SiH2I adsorbed on Si-terminated Mo3Si(110) precovered with 3.7 PF3 per nm², 1.35 nm² cell / rev-vdW-DF2 / minimum adsorbate–surface Si–Mo distance 2.48 Å / shortest bond from adsorbate Si to surface Si 2.56 Å / minimum adsorbate–surface H–Mo distance 1.78 Å / maximum Si–H bond distance in the adsorbate 1.83 Å / silicon–iodine bond length in the adsorbate 2.59 Å
SiH4 adsorbed on Mo(321) precovered with 6.3 I per nm², 1.11 nm² cell / rev-vdW-DF2 (remark: an adsorbed state may be short-lived; it may split as it lands) / minimum adsorbate–surface Si–Mo distance 2.48 Å / minimum adsorbate–surface H–Mo distance 1.88 Å / maximum Si–H bond distance in the adsorbate 1.88 Å